Calculated properties

crystal, space group, case, theory, carbon-13 contact hyperfine coupling [MHz], ¹³C anisotropic hyperfine parameter b (A∥ = a + 2b) [MHz], local spin population from Voronoi analysis [electrons]
C, #227, "substitutional Be atom complexed with a substitutional Al atom, charge +1, spin 1, about C3v symmetry, nucleus: C with 4 C at 1.50 to 1.55 Å, 1.5 Å from the atom with the most spin, mean of 3 alike", DD-PBE0 on HSE06 geometries, -5.51, 0.85, 0.004
4H-SiC, #186, "Sc substituting for Si complexed with F substituting for C, 4H polytype, charge +1, spin 1/2, on the hexagonal site of C and the quasi-cubic site of Si, about Cs symmetry, nucleus: C with 4 Si at 1.85 to 1.91 Å and 1 Sc at 2.94 Å, 1.85 Å from the atom with the most spin", PBEsol on HSE06 geometries, 19.5, 6.70, 0.070